Calculated properties

Formula & Case & Theory & Remark & Mean internuclear distance r of the bonds taking part in the stretch [angstrom] & Cartesian spring constant between the bonded atoms along the internuclear axis [eV/Å²] \\
\hline
bare iridium (111) substrate & band of the Ir-F stretch of F bonded to Ir and Mo (2 modes per cell) at the reacting site after the step MoF6 → MoF5* + F*, 1.0 nm² cell & r2SCAN+rVV10 & the product may have lower forms & 2.105 & 6.1 \\